Simulation summary

According to RPBE, MeOH adsorbed on bare Ru(0001) (coverage 0.99 per nm², intact) has a length of the shortest adsorbate-to-surface O-Ru bond of 2.39 Å.